Simulation summary

Task: estimate the r2SCAN meta-GGA result for Mg6GaBi (Amm2).
Answer: average net Bader charge per Mg atom 1.13 e, average net Bader charge per Ga atom -2.32 e and average net Bader charge per Bi atom -2.34 e

Task: estimate the r2SCAN meta-GGA result for LiAgBaF6 (P312).
Answer: average net Bader charge per Li atom 0.92 e, average net Bader charge per Ag atom 1.58 e, average net Bader charge per Ba atom 1.77 e and average net Bader charge per F atom -0.71 e